First-principles data

At the r²SCAN level, the (001) surface of PbBiO(AsO$_{4}$) (space group C2/m) (O-terminated, with As beneath) shows an outward relaxation of surface O atoms relative to the slab center of -0.30 Å.
According to r²SCAN, the (011) surface of LiB$_{13}$C$_{2}$ (space group Imma) (Li-terminated, with 2 B beneath) has an outward relaxation of surface Li atoms relative to the slab center of -0.26 Å.
According to r²SCAN, the (11$\bar{2}$0) surface of copper tin phosphide (Cu$_{4}$SnP$_{10}$) (space group R3m) (terminated by half a layer of Cu$_{2}$P$_{6}$, with Cu$_{2}$SnP$_{4}$ beneath) has an outward relaxation of surface P atoms relative to the slab center of 0.05 Å and an outward relaxation of surface Cu atoms relative to the slab center of -0.82 Å.
According to r²SCAN, the (001) surface of lanthanum iridium silicide (LaIr$_{2}$Si) (space group Cmcm) (LaIr$_{2}$Si-terminated, with LaIr$_{2}$Si beneath) has an outward relaxation of surface La atoms relative to the slab center of -0.07 Å and an outward relaxation of surface Si atoms relative to the slab center of 0.10 Å.
At the r²SCAN level, the (100) surface of YNiPb intermetallic (space group Pnma) (Y-terminated, with NiPb beneath) shows an outward relaxation of surface Y atoms relative to the slab center of -0.30 Å.
According to r²SCAN, the (100) surface of Fe5CoGe6 (space group P2/m) (ending in half a plane of FeCo over FeGe3) has an outward relaxation of surface Fe atoms relative to the slab center of -0.20 Å and an outward relaxation of surface Co atoms relative to the slab center of -0.34 Å.
According to r²SCAN, the (001) surface of KTb2CuS4 (space group Cmcm) (ending in half a plane of KCuS over S) has an outward relaxation of surface S atoms relative to the slab center of 0.06 Å, an outward relaxation of surface K atoms relative to the slab center of -0.33 Å and an outward relaxation of surface Cu atoms relative to the slab center of -0.25 Å.
At the r²SCAN level, the (201) surface of tetragonal Mg$_{2}$CoH$_{5}$ (terminated by 2 H (out of CoH$_{4}$), with half a layer of Mg$_{2}$H$_{2}$, CoH$_{2}$ (out of CoH$_{4}$) and 2 Mg beneath) shows an outward relaxation of surface H atoms relative to the slab center of -0.10 Å.